With PBEsol, we obtain for TaNbNi4Al6 [I4/mmm] an elastic constant C33 of 207.9 GPa, an elastic constant C44 of 126.6 GPa, a Poisson's ratio (Voigt–Reuss–Hill average) of 0.289, an isotropic aggregate VP of 6.306 km s⁻¹, a polycrystalline transverse sound velocity of 3.432 km s⁻¹ and a Debye temperature from elastic constants of 482.0 K.
Calculations on La3TeS2 [P-3m1] with PBEsol yield an elastic constant C33 of 104.2 GPa, an elastic constant C44 of 62.89 GPa, a direction-averaged ωp of 3.730 eV, an in-plane Drude plasma frequency of 3.760 eV, a c-axis Drude plasma frequency of 3.670 eV and an orientation-averaged ρλ product of 18.81 10⁻¹⁶ Ω m².
Calculations on CaCo2BP [I4mm] with PBEsol yield an elastic constant C33 of 86.76 GPa, an elastic constant C44 of 82.29 GPa, a direction-averaged ωp of 3.627 eV, an in-plane Drude plasma frequency of 3.272 eV, a c-axis Drude plasma frequency of 4.249 eV and an orientation-averaged ρλ product of 16.65 10⁻¹⁶ Ω m².
Calculations on TlZnRhI6 [P312] with revPBE0 yield an elastic constant C33 of 13.26 GPa, an elastic constant C44 of 4.13 GPa, a Poisson's ratio (Voigt–Reuss–Hill average) of 0.300, an isotropic aggregate VP of 2.033 km s⁻¹, a polycrystalline transverse sound velocity of 1.085 km s⁻¹ and a Debye temperature from elastic constants of 105.2 K.
With PBEsol, we obtain for Ba3HfSn2O9 [P-3m1] an elastic constant C33 of 282.9 GPa, an elastic constant C44 of 101.2 GPa, a Poisson's ratio (Voigt–Reuss–Hill average) of 0.243, an isotropic aggregate VP of 6.157 km s⁻¹, a polycrystalline transverse sound velocity of 3.587 km s⁻¹ and a Debye temperature from elastic constants of 490.2 K.
With PBEsol, we obtain for SrMg6Al2 [P4/mmm] an elastic constant C33 of 49.11 GPa, an elastic constant C44 of 30.71 GPa, a Poisson's ratio (Voigt–Reuss–Hill average) of 0.270, an isotropic aggregate VP of 5.539 km s⁻¹, a polycrystalline transverse sound velocity of 3.108 km s⁻¹ and a Debye temperature from elastic constants of 357.0 K.
With PBEsol, we obtain for Ti2N2O [I4/mmm] an elastic constant C33 of 254.8 GPa, an elastic constant C44 of 28.04 GPa, a Poisson's ratio (Voigt–Reuss–Hill average) of 0.387, an isotropic aggregate VP of 8.468 km s⁻¹, a polycrystalline transverse sound velocity of 3.643 km s⁻¹ and a Debye temperature from elastic constants of 509.0 K.
With HSE06, we obtain for Sc3AlN [P63/mmc] an elastic constant C33 of 211.6 GPa, an elastic constant C44 of 35.98 GPa, a Poisson's ratio (Voigt–Reuss–Hill average) of 0.226, an isotropic aggregate VP of 7.121 km s⁻¹, a polycrystalline transverse sound velocity of 4.239 km s⁻¹ and a Debye temperature from elastic constants of 535.8 K.